With HSE06 hybrid DFT, we obtain for wurtzite Al0.67Sc0.33N co-doped with Ca (4.17% of cation sites) and Si (4.17% of cation sites) (no applied stress, one SQS realization with cell contents Al28Sc16Si2Ca2N48) (remark: the same calculation in r2SCAN+rVV10 missed its lab check) an ordinary component of the high-frequency dielectric tensor, E ⊥ c of 4.77 and a high-frequency relative permittivity ε∞ along c of 4.97.
With r2SCAN with semicore states, we obtain for an O atom (bonded to 1 In, 1 Ga and 2 Zn at 1.84 to 2.19 Å) in a-In–Ga–Zn–O with cation ratio In:Ga:Zn = 1:3:2 (pristine, quenched model 2) (remark: such values missed their lab check; a learned potential made the glass) a ¹⁷O NMR quadrupolar coupling parameter C_Q of -2.81 MHz.
With rev-vdW-DF2//r2SCAN+rVV10, we obtain for 1,3-dimethylimidazol-2-ylidene adsorbed on β-Si3N4(0001) with 6.0 NH2 and 6.0 NH per nm² (not dissociated, surface concentration 0.67E14 cm-2) (remark: not checked against measurements) an energy of adsorption, negative when adsorption is favorable of -0.55 eV.
With B2GP-PLYP-D3(BJ)//ωB97X-D3(BJ), we obtain for the gas-phase dissociative electron attachment e⁻ + SiH2(NEt2)2 → SiH(NEt2)2⁻ + H (remark: not checked against measurements) a 0 K thermochemical limit for the reaction of 2.87 eV.
Calculations on a C-for-O substitution (CO) in o-HfO2 [Pca21, #29] (ground-state configuration in each charge state) with HSE06 hybrid DFT (remark: the supercell may bias an open shell's anisotropy; not checked against measurements) yield a change in defect formation energy at -1.5% volumetric strain under hydrostatic deformation, charge state -1, Fermi level at the VBM of 112 meV, a ΔEf (q = -1, EF = E_VBM) at -1% strain under uniaxial stress along [100] of 41 meV and a ΔEf (q = -1, EF = E_VBM) at +1% strain under uniaxial stress along [100] of -41 meV.
With HSE06 (relaxed in HSE06), we obtain for oxygen vacancy in amorphous In–Ga–O (In:Ga = 3:1) (simulation cell of 180 atoms, sample ID 1, Fermi level at the conduction band bottom, energies vs. ½O2) (remark: a learned potential made the glass; not checked against measurements) an E_form,min + E_mig (long-range), charge +2 of 2.77 eV.
With PBEsol on rescaled r2SCAN geometries, we obtain for an unsupported nanowire of diameter 0.86 nm with its axis along [110], made of NiAl [Pm-3m, #221] (20 atoms per unit cell, composition Al10Ni10) a N(EF) of 0.622 states/(eV atom).
Calculations on the reaction Si-O + NH3 → Si-NH2 + H-O of one molecule with one Si-O bond in amorphous SiO2 with one OH group per six Si atoms (Si36O75H6 model) (scissile bond of 1.62 Å chosen to give a low-energy product, attacked Si center 4-fold coordinated by O, departing O 2-fold by Si with a bond angle of 152°) with r2SCAN+rVV10 (remark: not checked against measurements; the glass is a bond-switching model) yield an E(pre-reaction complex) − E(empty glass) − E(free molecule) of -0.83 eV.
Calculations on the gas-phase reaction Ge(iBu)Cl3 → GeCl3 + iBu with PBE0-D3(BJ) yield a length of the Ge-C bond to the dissociating ligand before dissociation of 1.935 Å, a total bond order to the leaving ligand (Wiberg-Mayer analysis) of 0.88, a relaxed force constant of the bond that breaks of 254 N/m, a net Bader charge on the leaving group in the reactant of -0.20 e and an electronic dissociation energy with fragments kept at their geometries in the reactant of 353 kJ mol⁻¹.
Calculations on aqueous complex formation ([Ga(C2H3O2)(H2O)5]^2+ + C2H3O2^- = [Ga(C2H3O2)2(H2O)4]^+ + H2O) (ligand, in any protonation state: acetate) with ωB97M-V/C-PCM//B3LYP-D4 with no outer waters (remark: the same calculation in ωB97M-V/SMD missed its lab check) yield a log10 of the complex formation constant at 25 °C of 19.9.
With r2SCAN meta-GGA, we obtain for a Zn atom (neighbours O at 1.96, 1.99 and 2.05 Å; H at 1.65 Å; nearest metal Zn at 3.02 Å; 1.65 Å from the defect) at an O vacancy holding one H (charge 0; as H on metal; the missing O was bonded to 2 In and 2 Zn; nearest metals Zn at 2.0 Å, In at 2.1 Å, In at 2.4 Å, Zn at 3.0 Å and Zn at 3.1 Å) in amorphous indium-zinc oxide (1:3 In:Zn) (remark: a learned potential made the glass; this form is never the stable one in HSE06) a s-orbital spin population in the atom's PAW sphere of 0.012 electrons, a p-orbital spin population in the atom's PAW sphere of 0.016 electrons and a local d spin magnetization in the PAW sphere of 0.007 electrons.
Calculations on the initial uptake of dichlorobis(cyclopentadienyl)hafnium after the inhibitor (dimethylamino)trimethylsilane (100 Pa; a layer with a one-molecule gap in each cell wherever it stays) on bare W(110) as against amorphous SiO2 with 4.1 × 10¹⁴ OH/cm² (precursor supplied at 10 Pa) with transition-state theory on optB88-vdW//r2SCAN+rVV10 (no better than guessing on published processes) (remark: r2SCAN+rVV10 missed its lab check on sticking probabilities; first steps on ideal surfaces, not a film's selectivity; one patch of a glass that a learned potential made; the reference surface relaxed to a lower form; the slab has a lower form; this approach missed its lab check on selectivity; uptake on SiO2 may be too high; uptake on W(110) may be too high) yield a base-10 logarithm of the uptake rate on W(110) relative to SiO2 at 150 °C of 11.3.